Ir (Fm-3m, No. 225), adsorbed atomic H on the (111) surface, H in a mid-terrace hcp site on unreconstructed vicinal (332), coordinated to 3 terrace Ir, close-packed B-type steps (triangular microfacet), terrace width 12.5 Å, one H per 8.1 Å of step by DFT (PBEsol) (remark: converged only to about 0.04 eV) => work function change relative to the clean surface -0.05 eV